Formula; Space group; System; Theory; Remark; Result
MgFeCr4O8; Cm, #8; 300 K; r2SCAN+U; -; "cubic forces at classical thermal displacements percent of harmonic 15; four phonon percent of heat carrying phonons scattering 8; tunnelling percent of conductivity 1"
Bi4GeTe6S; P-3m1, #164; -; r2SCAN+rVV10; -; "mean phonon frequency (Bi) 70 cm-1; mean phonon frequency (Ge) 90 cm-1; mean phonon frequency (Te) 94 cm-1; mean phonon frequency (S) 158 cm-1"
ZnPtTeO6; P-31c, #163; -; r²SCAN; -; "nearest neighbours (Te–O) 1.95 Å; nearest neighbours (Pt–O) 2.01 Å; nearest neighbours (Zn–O) 2.14 Å"
CaLa2S2F4; I4/mmm; at 300 K; r²SCAN; -; "lattice thermal conductivity within one 100 nm grain (a) 3.4 W/(m K); lattice thermal conductivity within one 100 nm grain (b) 3.4 W/(m K); lattice thermal conductivity within one 100 nm grain (c) 1.7 W/(m K)"
Co7NiSi16; Fm-3m; -; r²SCAN; -; "electron phonon coupling lambda 0.33; three lowest branches share of lambda 13 %; superconducting temperature 0.00 K; superconducting temperature anisotropic 0.10 K; Sommerfeld coefficient with phonon enhancement 21 mJ/(K² mol of formula units); states of both spins at Fermi level 0.28 per eV per atom"
Ca2SnS4; Pnma; -; r2SCAN+rVV10; -; "rms displacement at 298 K (S, a) 0.120 Å; rms displacement at 298 K (S, b) 0.120 Å; rms displacement at 298 K (S, c) 0.107 Å"
Ca2Zr3O8; C2/m, #12; -; HSE06; -; "electronic permittivity 3.52; refractive index 1.88; birefringence 0.192; reflectance below the gap 0.093; electronic polarisability 20.3 Å³ per formula unit"
LiCrW2O8; C2/c, #15; 300 K; r2SCAN+U; -; "frequency below which heat is carried (50%) 62 cm-1; frequency below which heat is carried (90%) 223 cm-1"
La3Te4; I-43d; -; PBEsol + spin-orbit coupling; -; phonon energy below which half of the resistivity at 77 K lies 9.7 meV
Ti3AlC4; Pm-3m; -; r²SCAN; -; volume 10.0 Å³ per atom
chalcopyrite AgGaTe2; -; n-type carriers; r2SCAN + spin-orbit coupling; The undoped crystal's own electrons and holes change the coefficient by 10 μV/K or more up to 10¹⁸ per cm³ at 900 K, and the second set's often at heavier doping and lower temperature too. Those values hang on the gap, and on giving electrons and holes the same relaxation time. r2SCAN usually makes a gap too narrow. HSE06 gives these bands a gap of 1.05 eV; "highest power factor over relaxation time (with a coefficient of at least 100 microvolt per K, 300 K) 1.0 ×10¹⁰ W/(m K² s); highest power factor over relaxation time (with a coefficient of at least 100 microvolt per K, 600 K) 2.8 ×10¹⁰ W/(m K² s)"
CaPdF4; I4/mcm, #140; positive charge carriers (holes); r2SCAN + spin-orbit coupling; "The undoped crystal's own electrons and holes change the coefficient by 10 μV/K or more up to 10¹⁹ per cm³ at 900 K, and the second set's often at heavier doping and lower temperature too. Those values, of which some even have their sign reversed, hang on the gap, and on giving electrons and holes the same relaxation time. r2SCAN usually makes a gap too narrow. HSE06 gives these bands a gap of 3.42 eV; The holes are so heavy that they may hop rather than move in bands, which the calculation assumes"; "Seebeck coefficient at 300 K (doping 1e+18 per cm³) 811 μV/K; Seebeck coefficient at 300 K (doping 1e+19 per cm³) 612 μV/K; Seebeck coefficient at 300 K (doping 1e+20 per cm³) 414 μV/K; Seebeck coefficient at 300 K (doping 1e+21 per cm³) 219 μV/K"